| Crystal | Theory | Energy referenced to the starting point [eV] |
|---|---|---|
| Si: the Si(001) surface with 4 N and 2 H added, structure 15138b | PBEsol | -3.07 |
| HfO2: polar orthorhombic HfO2 with 1 N, 1 Zr and 1 H added, and 1 Hf and 1 O removed, structure 19762b | PBEsol | -0.34 |
| SiO2: α-quartz with 3 O added, in charge state −2, structure af7c7e | PBEsol | -0.01 |
| SiC: 4H-SiC with 1 Al and 2 C added, and 2 Si removed, in charge state −1, structure f22872 | PBEsol | -0.40 |
| GaN: GaN with 2 Mg added, and 2 Ga and 1 N removed, in charge state −1, structure f58fdd | PBEsol | -0.59 |
| In2O3: In2O3 with 1 N and 2 Sn added, and 2 In removed, in charge state +1, structure 1e3121 | PBEsol | 0.02 |